According to r²SCAN, the He interstitial (He(i)) in hexagonal Sc4InN3 (space group P6_3/mmc) has a He binding energy (one added atom) of -2.33 eV, a partial atomic volume of a single added He atom of 4.8 Å³ and a M_tot(host cell + one He atom) − M_tot(host cell) of 0.00 Bohr magnetons. At the r²SCAN level, monoclinic NaGa3O5 (space group C2/m) shows a calculated Eg of 3.08 eV. At the HSE06 level, monoclinic Ba3Sn2As4 (space group P2_1/c) shows a calculated min. direct gap of 1.38 eV. At the r²SCAN level, tetragonal Pt4Zn5 (space group I4/mmm) shows a density of 14.04 g cm⁻³, an energy relative to competing phases of 202 meV atom⁻¹, a cohesive energy Ec of 3.73 eV per atom and a density of states at the Fermi level of 0.41 per eV per atom. According to r²SCAN+rVV10, tetragonal Ac2Th (space group I4/mmm) has a bulk modulus K of 32 GPa. At the r²SCAN's bands with HSE06's correction to the gap (without spin-orbit coupling) level, rhombohedral Si2O3Cl2 (space group R-3) (temperature: 300, carriers: electrons, doping: 19) shows a calculated band gap of the band structure used of 7.22 eV. According to r²SCAN, orthorhombic Dy2NiGe6 (space group Cmce) (remark: 4f levels left out) has a calculated Eg of 0.00 eV. According to HSE06, LiMg4RhF12 (space group P21) has a calculated Eg of 4.05 eV.